Calculated properties

[r2SCAN meta-GGA] tetragonal Ta2Nb3 (I4/mmm), (103) face: work function = 4.13 eV
[r²SCAN+rVV10] orthorhombic ZrCuSn (Pnma), (013) face: work function = 4.26 eV
[r2SCAN meta-GGA] Hf2Ti3C4 (C2/m), (101) surface: work function = 3.58 eV
[r²SCAN+rVV10] Zr3Si2 (P4/mbm), (310) surface: work function = 3.87 eV
[r2SCAN meta-GGA] κ-Zr9Mo4B, (0001) face: work function = 3.33 eV
[r2SCAN meta-GGA] hexagonal Hf2SiC (P6_3/mmc), (10-10) face: work function = 3.85 eV
[r2SCAN meta-GGA] orthorhombic NbNiB2 (Pnma), (102) face, without spin polarization: work function = 3.71 eV
[r2SCAN meta-GGA] LuRu (Pm-3m), (211) surface: work function = 3.58 eV
[RPBE] orthorhombic CsZnTl4 (Immm), (010) face: work function = 3.15 eV
[r2SCAN meta-GGA] orthorhombic La2Cu2Sn (Cmmm), (111) face: work function = 3.39 eV
[r²SCAN+rVV10] Ti3Ge (I-4), (100) surface: work function = 3.89 eV
[r2SCAN meta-GGA] SrAu4Cd2 (I4/mmm), (101) surface: work function = 4.40 eV
[r²SCAN+rVV10] skutterudite Sn3Ir2Te3 (R-3), (10-11) face: work function = 4.56 eV
[r2SCAN meta-GGA] hexagonal Ir2Sn3 (P6_3/mmc), (10-10) face: work function = 4.41 eV
[r²SCAN+rVV10] tetragonal PbSi3 (P-4m2), (110) face: work function = 4.47 eV
[r2SCAN meta-GGA] tetragonal Ti2GaAl (P4/mmm), (111) face: work function = 4.33 eV